DFT results

crystal  symmetry  theory  formation enthalpy [eV/atom]
PB3O6  C2  DFT (LDA)  -2.43
Pt-Ag compound PtAg5  Cmmm  hybrid DFT (HSE06)  -0.02